Computed values

CdSbSe3 in R-3, No. 148 by MACE-MPA-0+D3(BJ) (machine-learned potential) → elastic constant C44 5.21 GPa, Poisson's ratio (Voigt–Reuss–Hill average) 0.330
ordered Na0.5Li0.5BeP in P-3m1, No. 164 by MACE-MPA-0 (machine-learned potential) → elastic constant C44 24.25 GPa, Poisson's ratio (Voigt–Reuss–Hill average) 0.226, polycrystalline longitudinal elastic wave velocity vl 7.596 km/s, shear sound speed (polycrystalline) 4.519 km/s, Debye temperature from elastic constants 596.8 K